DFT results

r²SCAN+U+rVV10 run on I5VY in C2/m (remark: the magnetic order is undecided) finished: net moment = 0.00 μB/atom
r²SCAN+U run on Mo2O3 (molybdenum(III) oxide) in Fddd finished: net moment = 0.00 μB/atom
r2SCAN meta-GGA run on MoN4Sc3 in C2 finished: net moment = 0.00 μB/atom
r2SCAN meta-GGA run on B2Mn6Si in Immm finished: net moment = 0.00 μB/atom
r²SCAN+rVV10 run on ScNbF7 in P21 finished: net moment = 0.00 μB/atom
r²SCAN+rVV10 run on Cu5FTe2 in P-1 finished: net moment = 0.00 μB/atom
r2SCAN meta-GGA run on Ga2HfO3 in Cmcm finished: net moment = 0.00 μB/atom
r²SCAN+rVV10 run on AlMnPS3Si in P3m1 finished: net moment = 0.00 μB/atom
r2SCAN meta-GGA run on As3LaLi6 in P31m finished: net moment = 0.00 μB/atom
DFT (PBEsol) run on Co2TaZr in Cmcm (remark: the magnetic order is undecided) finished: net moment = 0.00 μB/atom
r²SCAN+U+rVV10 run on ZrSnGeO6 in Pca21 finished: net moment = 0.00 μB/atom
r2SCAN meta-GGA run on Ga3La3Th4 in P21/m (remark: the magnetic order is undecided) finished: net moment = 0.11 μB/atom
r2SCAN meta-GGA run on FeRh2Ti in Fm-3m finished: net moment = 1.08 μB/atom
r2SCAN meta-GGA run on AlMn2Nb in Fm-3m finished: net moment = 1.30 μB/atom
HSE06 hybrid DFT run on Al7LaO18V6 in R-3 finished: net moment = 0.00 μB/atom
r2SCAN meta-GGA run on palmierite-type strontium phosphate finished: net moment = 0.00 μB/atom
r2SCAN meta-GGA run on GaTi3N4 in I4/mmm finished: net moment = 0.00 μB/atom
r2SCAN meta-GGA run on Hf3N5Sc in Cm finished: net moment = 0.00 μB/atom
r²SCAN+rVV10 run on HfSnO3 in R-3 finished: net moment = 0.00 μB/atom
r²SCAN+rVV10 run on Al2CuO6Sb in P1 finished: net moment = 0.00 μB/atom
r2SCAN meta-GGA run on Sr3La2As4 in P21 finished: net moment = 0.00 μB/atom
r²SCAN+rVV10 run on Ga2GeTe4 in P21 finished: net moment = 0.00 μB/atom
r2SCAN meta-GGA run on CuHfO3 in P63/mmc (remark: the magnetic order is undecided) finished: net moment = 0.03 μB/atom
r2SCAN meta-GGA run on O5Pt3Rh in Pm (remark: the magnetic order is undecided) finished: net moment = 0.01 μB/atom
r2SCAN meta-GGA run on CoNiY2 in I41md finished: net moment = 0.00 μB/atom
r2SCAN meta-GGA run on BeNiSi in Pnma finished: net moment = 0.00 μB/atom
r²SCAN+U run on NbNi3O6 in P21/c finished: net moment = 0.10 μB/atom
r2SCAN meta-GGA run on Sr2YAlO5 in Pbcm finished: net moment = 0.00 μB/atom
r2SCAN meta-GGA run on HfNbFe3Al in R3m finished: net moment = 0.00 μB/atom
r2SCAN meta-GGA run on Al6Ca10N30Si13 in P1 finished: net moment = 0.00 μB/atom
r2SCAN meta-GGA run on Ge4Rh2Sr in P21/c finished: net moment = 0.00 μB/atom
r2SCAN meta-GGA run on Be2O5Zn3 in Pna21 finished: net moment = 0.00 μB/atom